non-crystalline In–Ga–Zn oxide with [In]:[Ga]:[Zn] = 1:3:6, O atom (bonded to 2 Ga and 1 Zn; 3.51 Å from the defect) at interstitial H (charge +1; as a hydroxyl; nearest metals Zn at 2.4 Å, Zn at 2.5 Å, Zn at 2.5 Å, Zn at 2.6 Å and Ga at 2.8 Å)
functional: r2SCAN meta-GGA
remark: not checked against measurements; a learned potential made the glass; without the cell's charged background, about 0.2 eV higher per unit of positive charge; with the core hole its sign may differ
initial-state O 1s binding-energy shift (relative to its element's mean in the defect-free film): -0.26 eV
initial-state O 1s binding-energy shift (relative to the same atom without the defect): -0.02 eV